(110)-oriented monoclinic GaLaO5Ti surface (C2/c), terminated by O over LaGaO / r2SCAN meta-GGA / E − E_VBM of occupied surface states: 0.22 eV / mean tensile surface stress (τ11 + τ22)/2: 1.6 N/m
(110)-oriented cubic B6O12SeZn4 surface (I-43m), terminated by a half layer of B over 2 O / r2SCAN meta-GGA / E − E_VBM of occupied surface states: 0.43 eV / unoccupied surface-state position below the conduction band edge: 0.66 eV / mean tensile surface stress (τ11 + τ22)/2: 0.4 N/m
(101)-oriented orthorhombic Gd2OSe2 surface (Pnma), terminated by Se (out of GdSe2) over GdSe (out of GdSe2) and GdSe / r2SCAN meta-GGA / E − E_VBM of occupied surface states: 0.51 eV / unoccupied surface-state position below the conduction band edge: 0.10 eV / mean tensile surface stress (τ11 + τ22)/2: 0.0 N/m
BaCo3O6 (C2/m), (10-1) surface, ending in 3 O over BaCo3 / r2SCAN+U / E − E_VBM of occupied surface states: 0.43 eV / unoccupied surface-state position below the conduction band edge: 0.64 eV / mean tensile surface stress (τ11 + τ22)/2: 0.8 N/m
(101)-oriented tetragonal Cd2HgMgS4 surface (I-42m), terminated by a half layer of Hg over S / r2SCAN+rVV10 / E − E_VBM of occupied surface states: 0.95 eV / mean tensile surface stress (τ11 + τ22)/2: 0.1 N/m
P2Se2O9 (Cc), (010) surface, ending in O (out of SeO2) over SeO (out of SeO2) and PO / r2SCAN meta-GGA / E − E_VBM of occupied surface states: 0.22 eV / unoccupied surface-state position below the conduction band edge: 0.42 eV / mean tensile surface stress (τ11 + τ22)/2: 0.3 N/m
(110)-oriented orthorhombic cesium dinitramide surface (Pca21), terminated by NO over O, a half layer of N4O2 and Cs / r2SCAN meta-GGA / E − E_VBM of occupied surface states: 0.46 eV / mean tensile surface stress (τ11 + τ22)/2: 0.0 N/m
ZrMo2O8 (C2/c), (001) surface, ending in O over O and O / r2SCAN meta-GGA / E − E_VBM of occupied surface states: 0.15 eV / mean tensile surface stress (τ11 + τ22)/2: 2.2 N/m
(10-10)-oriented hexagonal Ba6O17Ti4Y2 surface (P63/mmc), terminated by 2 O (out of Ba4Ti4O6) over 2 O, Ba4Ti4O4 (out of Ba4Ti4O6) and 8 O / r2SCAN meta-GGA / E − E_VBM of occupied surface states: 1.22 eV / unoccupied surface-state position below the conduction band edge: 1.17 eV / mean tensile surface stress (τ11 + τ22)/2: 0.5 N/m
(110)-oriented wolframite-type manganese molybdate surface, terminated by 2 O over MnMo / r2SCAN+U / E − E_VBM of occupied surface states: 0.64 eV / mean tensile surface stress (τ11 + τ22)/2: -0.5 N/m
(110)-oriented monoclinic Mg2Nb2O7 surface (C2/m), terminated by O over O and Mg / r2SCAN meta-GGA / E − E_VBM of occupied surface states: 0.44 eV / mean tensile surface stress (τ11 + τ22)/2: 1.6 N/m
(10-12)-oriented trigonal Ba3Hf2O9Ti surface (P-3m1), terminated by a half layer of O over Ba3Hf2TiO3 / r2SCAN meta-GGA / E − E_VBM of occupied surface states: 0.20 eV / mean tensile surface stress (τ11 + τ22)/2: 0.0 N/m